{"formula": "wurtzite GaN", "sg": "P63mc", "case": "Ca on Ga's site next to S on N's site, charge +1, spin 1/2, about Cs symmetry", "xc": "HSE06", "total spin population on the Ca atoms [electrons]": 0.04, "total spin population on the Ga atoms [electrons]": -0.02, "total spin population on the N atoms [electrons]": 0.98, "total spin population on the S atoms [electrons]": 0.00}
{"formula": "lone In adatom at a step of Pt(100) whose edge runs along a close-packed row", "xc": "PBEsol", "relative energy of the lower-edge step site (terrace = 0) [eV]": -0.226}
{"formula": "O vacancy in the vicinity of the a-HfO2/a-La2O3 interface", "case": "site in the amorphous La2O3 film, 1.5 Å off interface 2, bonds to 1 hafnium and 2 lanthanum", "xc": "HISS", "remark": "one site in one model; a lower structure may be missing; the same calculation in HSE06 missed its lab check", "effective correlation energy U_eff at charge state +1 [eV]": 0.22}
{"formula": "a single Ta adatom on bare TaC(100)", "xc": "transition-state theory on RPBE with r2SCAN+rVV10's prefactor", "remark": "the same calculation in r2SCAN+rVV10 missed its lab check on barriers", "surface-diffusion hop rate per path, lowest-barrier direction, 25 °C [s⁻¹]": 320000, "surface-diffusion hop rate per path, lowest-barrier direction, 100 °C [s⁻¹]": 8.7e+06, "surface-diffusion hop rate per path, lowest-barrier direction, 250 °C [s⁻¹]": 3.7e+08, "surface-diffusion hop rate per path, lowest-barrier direction, 400 °C [s⁻¹]": 3e+09}
{"formula": "gaseous BH(OH)2", "case": "name: dihydroxyborane", "xc": "G0W0@ωB97X-D3(BJ)//ωB97X-D3(BJ)", "EB of occupied level 1 (numbered from the HOMO, degenerate levels grouped) [eV]": 12.5, "EB of occupied level 2 (numbered from the HOMO, degenerate levels grouped) [eV]": 12.9, "EB of occupied level 3 (numbered from the HOMO, degenerate levels grouped) [eV]": 14.0, "EB of occupied level 4 (numbered from the HOMO, degenerate levels grouped) [eV]": 14.4, "EB of occupied level 5 (numbered from the HOMO, degenerate levels grouped) [eV]": 15.9, "EB of occupied level 6 (numbered from the HOMO, degenerate levels grouped) [eV]": 18.9}
{"formula": "neutral aqueous hydrolysis of SiF3–OSi(OH)F2 (a cluster mimicking SiO2) at the Si–O bond", "case": "+3 explicit H2O, pure H2O, associative", "xc": "ωB97M-V/SMD//B3LYP-D4", "remark": "this method missed its lab check", "electronic energy of the product complex relative to the isolated reactants [kJ mol⁻¹]": -48.5}
{"formula": "monoclinic zirconia", "case": "Be(Zr) defect, charge -1, spin 1/2, about C1 symmetry, nucleus: Zr with 7 O at 2.03 to 2.38 Å, 2.12 Å from the atom with the most spin", "xc": "PBEsol on HSE06 geometries", "remark": "this charge is never the stable one", "⁹¹Zr nuclear quadrupole coupling constant (NQCC) [MHz]": -32.9, "spin-up minus spin-down electron count in the atom's Voronoi cell [electrons]": -0.011}
{"formula": "Al3Ni2", "sg": "P-3m1", "case": "He(i) defect, most favorable site, He coordination: 8 Al + 6 Ni, reference state: He(g)", "xc": "RPBE on rescaled r2SCAN geometries", "remark": "not checked against measurements", "heat of solution without zero-point correction [eV]": 1.69, "solution energy including r2SCAN zero-point energy [eV]": 1.79}
{"formula": "bilayer of GaSe-type Ga2SSe (S-Ga-Ga-Se from the bottom) on HfS2 in AbC CbbC stacking", "case": "stacking sequence read from the bottom up, capital letters denote anions, lattice-matched by strain", "xc": "rev-vdW-DF2", "remark": "not checked against measurements", "ΔV (top vacuum − bottom vacuum) [mV]": 373.1}
{"formula": "the reaction SiH3N(CH3)2* → SiH2N(CH3)2* + H* on Si-terminated NiSi2(111) precovered with 8.7 Cl per nm²", "case": "1.15 nm² cell", "xc": "harmonic transition-state theory on rev-vdW-DF2", "remark": "this method missed its lab check on clean surfaces' barriers; the surface itself rearranges; the layer rearranges into a higher form than its reference, and a lower one may exist; may be too fast, as any rise to the separated fragments isn't counted", "log10 of the forward rate constant in s⁻¹ at 200 °C": -2.5, "log10 of the forward rate constant in s⁻¹ at 300 °C": -0.1, "log10 of the forward rate constant in s⁻¹ at 400 °C": 1.6, "log10 of the unblocked reaction probability per gas-surface encounter at 300 °C (no blocking by the layer)": -13.2}
{"formula": "cleavage of the Si–N bond by H3PO4 in water for the SiF3-N(CH3)2 cluster model of SiCN", "case": "3 additional explicit H₂O, etchant at 1 mol L⁻¹, associative reaction path", "xc": "ωB97M-V/SMD//B3LYP-D4", "remark": "this method missed its lab check", "ΔG of the product complex vs. separated reactants (25 °C) [kJ mol⁻¹]": -101.8}
{"formula": "β-Si3N4(0001) (6.0 NH2/nm², 6.0 NH/nm²)", "case": "Cl atom (in Cl2OV; bonded to V; one of 2 alike) of the adsorbed product of the step N-H* + VOCl3 → N-VOCl2* + HCl, adsorbed at a surface density of 0.67 × 10¹⁴ per cm²", "xc": "HSE06 ΔSCF on r2SCAN+rVV10 geometries", "remark": "not checked against measurements; the product may have lower forms; less sure, as electrons probably drifted into a level that the hole pulls down", "Cl 2p3/2 binding energy shift relative to Cl bonded to V in gas-phase VOCl3 [eV]": -2.88}
{"formula": "chlorinated α-Al2O3(0001), with 5.1 terminal Cl and 5.1 bridging OH per nm²", "case": "surface O atom (bonded to 3 Al, and to Al of the adsorbate; 2.6 Å below the adsorbate-free surface's top heavy atom; one of 2 alike) beside the adsorbed product of the step O-H* + AlMe2(OiPr) → O-AlMe(OiPr)* + CH4, coverage 0.73 per nm²", "xc": "r2SCAN on r2SCAN+rVV10 geometries", "remark": "the product may have lower forms", "net Bader charge of the oxygen atom in the ground state [e]": -1.68, "Bader charge on core-ionised O, counting the hole's positive charge [e]": -0.97, "difference between the highest and lowest initial-state O 1s shifts of like atoms [eV]": 0.28}
{"formula": "a-In-Zn-O (cation ratio In:Zn = 2:1)", "case": "In atom (bonded to 5 O at 2.07 to 2.16 Å), quenched structure 4, no defects", "xc": "HSE06 on r2SCAN geometries", "remark": "such values missed their lab check, which had only other elements; a learned potential made the glass", "¹¹⁵In nuclear quadrupole coupling constant (C_Q) [MHz]": 200}
{"formula": "IrCl(CO)3 on Ir(111) with 5.8 preadsorbed NH per nm²", "case": "A = 1.03 nm²", "xc": "RPBE//rev-vdW-DF2", "remark": "the same calculation in rev-vdW-DF2 missed its lab check on clean surfaces; a bond is so stretched that an adsorbate may be little more than its pieces; the layer rearranges into a higher form than its reference, and a lower one may exist; it may split as it lands", "change in E_ads with respect to the pristine surface (positive = less strongly bound) [eV]": 0.62}
{"formula": "pre-reactive complex for gas-phase ligand exchange between GaH(C2H5)2 and AlH3 to form GaH2(C2H5) and AlH2(C2H5)", "case": "spin multiplicity 1", "xc": "ωB97X-D3(BJ)", "Ga-C bond length (bond that breaks during the reaction) [Å]": 1.96, "Mayer bond order for the gallium–carbon bond that undergoes cleavage in the reaction": 1.03, "Al-H bond length (bond that breaks during the reaction) [Å]": 1.73, "Mayer bond order for the aluminum–hydrogen bond that undergoes cleavage in the reaction": 0.53, "Ga-H bond distance (bond that forms during the reaction) [Å]": 1.78, "Mayer bond order (MBO) of the Ga–H bond created during the reaction": 0.41}
{"formula": "(111) facet of CdF2", "case": "reaction Cd* + F* + HBr(g) → CdBr* + HF(g) at a top Cd atom (originally bonded to 7 F), cell area 1.50 nm²", "xc": "HSE06-D3(BJ)//r2SCAN+rVV10", "remark": "not checked against measurements", "reaction energy of the ligand uptake step [eV]": -1.22}
{"formula": "a-In-Zn-O (cation ratio In:Zn = 5:1)", "case": "O atom (bonded to 2 In and 2 Zn; 2.72 Å from the defect) at an O vacancy holding one H (charge +1; as H on metal; the missing O was bonded to 2 In and 2 Zn; nearest metals Zn at 1.9 Å, In at 2.2 Å, In at 2.3 Å, Zn at 2.7 Å and In at 3.8 Å)", "xc": "LAK on r2SCAN geometries", "remark": "such values missed their lab check; a learned potential made the glass; the sign means little, as η is near 1", "¹⁷O quadrupolar coupling constant C_Q [MHz]": 1.00}
{"formula": "extra Sn atom in amorphous hydrogenated SiC (SiC:H) containing 42% H", "case": "Fermi level at the middle of the band gap", "xc": "DD-PBE0 on r2SCAN geometries", "remark": "not checked against measurements; the glass is a bond-switching model; no lower charge was tried", "equilibrium charge state [e]": 0.00}
{"formula": "α-cristobalite SiO2(101) surface with 4.9 NH2/nm²", "case": "reaction N-H* + SiH(NMe2)3 → N-SiH(NMe2)2* + HNMe2 (first ligand exchange), simulation cell of area 1.63 nm²", "xc": "r2SCAN+rVV10", "remark": "the surface is metastable, as it has a lower form", "ε_HOMO of the product slab relative to the vacuum level after removal of any volatile product [eV]": -5.00, "position of the reacted slab's lowest empty electronic state relative to E_vac after release of any product gas [eV]": -0.56, "reaction-induced change in the cell's outward surface dipole, with any gaseous byproduct removed, relative to the surface before the step [e Å]": -0.06}
{"formula": "protonolysis reaction MoCl5(g) + CH3CH2OH(g) → Mo(CH3CH2O)Cl4(g) + HCl(g)", "xc": "ωB97M-V//ωB97X-D3(BJ)", "remark": "this method missed its lab check on activation energies", "enthalpy barrier at 298 K with respect to the free reactants on the doublet potential energy surface [kJ mol⁻¹]": -6.3}
{"formula": "NiF2(110)", "case": "reaction NiH* + F* + H2(g) → NiH2* + HF(g) at a top Ni atom (originally bonded to 5 F), 1.20 nm² cell", "xc": "ωB97M-V//r2SCAN+rVV10", "remark": "not checked against measurements", "reaction energy of the ligand uptake step [eV]": 1.34}
{"formula": "fcc-Rh(111)/bcc-Nb(110)/fcc-Rh(111) double interface enclosing 4 atomic planes of Nb", "case": "bottom-up layer order, 11:9:11 surface meshes in the common cell, largest strain 0.4%, in-plane misorientation of close-packed rows 5° between layers 1 and 2 and 5° between layers 2 and 3, crystal axes of the two leads aligned", "xc": "LAK + Landauer transport", "remark": "the same calculation in r2SCAN missed its lab check on sharp joins of pure metals; an idealized interface", "RA product [fΩ m²]": 1.50, "average electron reflection coefficient [%]": 76.9, "G/A (Landauer) [×10¹⁵ S/m²]": 0.5143}
{"formula": "cubic La2O3", "sg": "Ia-3", "case": "B on O's site", "xc": "HSE06", "remark": "a charge may not be stable; a further charge may be stable", "lowest charge state that is stable [e]": -3}
{"formula": "C on Hf's site near the interface of monoclinic HfO2(001) on amorphous SiO2", "case": "0.4 Å into the monoclinic HfO2 from interface 2, at a site bonded to 7 O", "xc": "HISS", "remark": "one site in one model; a metastable level in HSE06; includes a wider rearrangement of the stack; its depth differs with its charge; the same calculation in HSE06 missed its lab check", "(-1/-2) charge transition level above the VBM of monoclinic HfO2 [eV]": 4.29}
{"formula": "the aqueous oxidation of the Si-H bond of Si(SiH3)(OH)2-H (a cluster model of silicon) by H2O2 with NH3", "case": "3 further explicit waters, etchant at 1 mol/L, its parts already together, multistep oxidation", "xc": "B3LYP-D4/C-PCM", "remark": "this method missed its lab check", "rise in G at 25 °C evaluated between the same two points as the ωB97M-V barrier [kJ mol⁻¹]": 63.5}
{"formula": "4H-silicon carbide", "case": "B(Si)-S(C) pair, ground-state structure at each charge state q", "xc": "HSE06", "remark": "not checked against measurements", "minimum principal component of the elastic dipole tensor for q = 0 (positive = expansive) [eV]": 2.8, "middle principal value of the elastic dipole tensor Pij at q = 0 (positive = expands the crystal) [eV]": 4.1, "largest eigenvalue of the defect force-dipole tensor at charge 0 (positive when the defect expands the lattice) [eV]": 6.3}
{"formula": "binding of the NO3⁻ anion to [Co(NO3)(H2O)5]²⁺ yielding [Co(NO3)2(H2O)4]⁺ + H2O in water", "case": "ligand, in any protonation state: nitrate", "xc": "DLPNO-CCSD(T)/CBS//B3LYP-D4 plus ωB97M-V/SMD solvation with no outer waters", "remark": "the same calculation in ωB97M-V/SMD missed its lab check; the method's mean absolute error on like measurements is 9.5 log units", "log K for binding at 25 °C": 4.3}
{"formula": "PH3 adsorbed on bare Si(111), with adatoms and rest atoms (2×2)", "case": "coverage 0.65 per nm², intact", "xc": "r2SCAN+rVV10", "remark": "the gap nearly closes, so it's sensitive to the cell and method", "shortest P-Si bond length between adsorbate and surface [Å]": 2.28, "largest-magnitude change in P-H bond length on adsorption (signed) [Å]": -0.011}
{"formula": "reaction RuO(OH)* + H* → RuO* + H2O* on the Al/Ru-terminated RuAl(110) surface", "xc": "rev-vdW-DF2", "remark": "the saddle is only one stage's, and another may be higher; DFT didn't follow the whole path", "d(Ru–O) at the transition state for the bond being cleaved [Å]": 3.44, "transition-state O–H distance for the bond being formed [Å]": 1.30, "imaginary frequency of the transition state (magnitude, rigid slab) [cm-1]": 1207, "net Bader charge of the adsorbate at the transition state [e]": -1.79, "E_ZPE(TS) − E_ZPE(IS) [eV]": -0.10}
{"formula": "polar o-HfO2 with 6.25% of the cations replaced by Ag and 4.69% of the O sites left vacant as compensation", "case": "stress-free, single Hf30Ag2O61 special quasirandom structure, collective polarization reversal through the nonpolar tetragonal intermediate", "xc": "HSE06 on r2SCAN+rVV10 geometries", "remark": "not checked against measurements; the tetragonal structure is no minimum here, so the path may pass by others", "ferroelectric switching energy barrier [meV per formula unit]": 26.7}
{"formula": "Si0.5Ge0.5(100)-(2×1), with one H on each dimer atom, then modified (added HCl: 4.9 per nm²)", "case": "recoil ejection of H from the surface, kick along the outward normal to the H atom, which has 1 H-Ge bond to the surface and lies 1.98 Å below the highest atom, 1.22 nm² cell at 0 K", "xc": "HSE06 on r2SCAN geometries", "remark": "not checked against measurements", "energy to remove a neutral H atom to infinity without relaxation [eV]": 3.23}